DFT results

With r2SCAN meta-GGA, we obtain for CuRh4Ca2As3 in P-4m2, #115 a quadrupole coupling size (Cu) of 3.00 MHz and a highest NQR line (Cu) of 1.50 MHz.